DFT results

Formula; System; Method; Remark; Result
bare Pt(111); one impact of a neutral 14.3 eV Xe atom, incident at 45° from the normal, on a line that passes 1.61 Å from Pt at the top and 0.84 Å from Pt at the top, slab at 0 K, depths below the host's highest atom, negative above it; r2SCAN molecular dynamics; one trajectory, not a mean; "kinetic energy (KE) of the substrate atoms at a simulation time of 1.3 fs 0.00 eV; kinetic energy (KE) of the substrate atoms at a simulation time of 16.5 fs 0.00 eV; kinetic energy (KE) of the substrate atoms at a simulation time of 30.6 fs 0.00 eV; kinetic energy (KE) of the substrate atoms at a simulation time of 44.8 fs 0.00 eV; kinetic energy (KE) of the substrate atoms at a simulation time of 59 fs 0.01 eV; kinetic energy (KE) of the substrate atoms at a simulation time of 74 fs 0.32 eV"
chlorine-terminated silicon (100) in the 2×1 reconstruction (one Cl at each end of every dimer); one impact of a neutral 50 eV Ar atom, incident at 55° from the normal, on a line that passes 1.76 Å from Cl 1.9 Å above the top and 0.50 Å from Cl 1.9 Å above the top, slab at 0 K, depths below the host's highest atom, negative above it; r2SCAN molecular dynamics; one trajectory, not a mean; "kinetic energy (KE) of the substrate atoms at a simulation time of 26.6 fs 2.35 eV; kinetic energy (KE) of the substrate atoms at a simulation time of 31.1 fs 2.67 eV; kinetic energy (KE) of the substrate atoms at a simulation time of 37.6 fs 13.52 eV; kinetic energy (KE) of the substrate atoms at a simulation time of 66.6 fs 34.31 eV; kinetic energy (KE) of the substrate atoms at a simulation time of 99.3 fs 24.82 eV; kinetic energy (KE) of the substrate atoms at a simulation time of 121.6 fs 18.20 eV"
bare W(100) slab; one impact of a neutral 8 eV He atom, incidence ⊥ surface, two top-layer W atoms 1.46 and 1.59 Å off the incident axis, slab T = 0 K, depth from the top host atom (+ below, − above); r2SCAN molecular dynamics; one trajectory, not a mean; kinetic energy (KE) of the substrate atoms at a simulation time of 95.2 fs 0.25 eV